amorphous phase of In-Ga-Zn-O with 2:3:1 cation stoichiometry, Ga atom (bonded to 5 O; 3.84 Å from the defect) at interstitial H (charge +1; as a hydroxyl; nearest metals Ga at 2.4 Å, Ga at 2.7 Å, Ga at 2.7 Å, Ga at 3.4 Å and In at 3.5 Å) by HSE06 on r2SCAN geometries (remark: such values missed their lab check; a learned potential made the glass) → gallium-71 quadrupolar coupling C_Q -36.9 MHz